Task: estimate the r²SCAN result for Eu6O12Re (No. 148).
Answer: formation energy -2.95 eV per atom

Task: estimate the r²SCAN result for Ga2O5Zn2 (No. 160).
Answer: electrons per atom (filled shells, O 2p) 5.1 and band centre from the valence band top (filled shells, O 2p) -3.04 eV

Task: estimate the r²SCAN result for Ag3S4Ti (No. 121).
Answer: electrons per atom (filled shells, Ag 4d) 9.7, band centre from the Fermi level (filled shells, Ag 4d) -3.32 eV, electrons per atom (filled shells, Ti 3d) 2.6, band centre from the Fermi level (filled shells, Ti 3d) -2.24 eV, electrons per atom (filled shells, S 3p) 4.8 and band centre from the Fermi level (filled shells, S 3p) -2.74 eV

Q: What does r2SCAN+rVV10 shifted to the HSE06 gap give for Cu3FeTe4Tl2 (No. 21)?
A: The calculated onset above band gap is 0.31 eV, the onset of direct absorption at 10 per μm is 1.20 eV, the direct absorption at 589 nm is 40 per μm and the efficiency of an ideal solar cell 0.5 μm thick by direct absorption is 15.1 %.

Q: What does r2SCAN+rVV10 give for TiTaSe4 (P2/m)?
A: The elastic constant (C46) is 4.9 GPa.

Q: What does r²SCAN give for Cu4MgSc5 (No. 123)?
A: The wavelength (dip in reflectance) is 440 nm and the reflectance (dip in reflectance) is 31 %.

Q: What does r²SCAN give for AlCa8Pd2 (No. 12)?
A: The unscreened plasma energy of free electrons is 2.52 eV, the least unscreened plasma energy over polarisations is 2.37 eV, the lowest plasmon is 9.31 eV, the plasmonic quality −ε1/ε2 at 633 nm is 0.97, the sunlight absorbed by an opaque piece is 36 % and the daylight through a 10 nm film is 46 %.

Task: estimate the r²SCAN result for IrLaMgSi2 (No. 119).
Answer: electrons per atom (filled shells, Si 3p) 3.2 and band centre from the Fermi level (filled shells, Si 3p) -3.05 eV

Q: What does r2SCAN+rVV10 give for K2Se3Th (No. 12)?
A: The energy above hull is 0.0 meV/atom, the cohesive energy is 4.57 eV/atom, the density is 4.76 g/cm³ and the formation energy with spin-orbit coupling is -1.852 eV/atom.

Task: estimate the r2SCAN+rVV10 result for Cs3Ba2NpSe6 (C2/m).
Answer: band centre from the valence band top (filled shells, Np 5f) -0.91 eV, electrons per atom (filled shells, Se 4p) 5.0 and band centre from the valence band top (filled shells, Se 4p) -1.25 eV

Task: estimate the r²SCAN result for Hf3P4Ti (No. 156) (remark: metallic, and in good metals electrons carry most of the heat).
Answer: bulk over shear modulus 1.61, longitudinal sound speed 5.67 km/s, transverse sound speed 3.30 km/s, mean sound speed 3.66 km/s, Debye temperature 421 K and minimum lattice thermal conductivity 1.0 W/(m K)

Task: estimate the r²SCAN result for Hf4Ir2Rh (No. 166).
Answer: elastic constant (C11) 263 GPa, elastic constant (C12) 140 GPa, elastic constant (C13) 140 GPa, elastic constant (C33) 252 GPa, elastic constant (C44) 67.3 GPa and elastic constant (C14) 8.0 GPa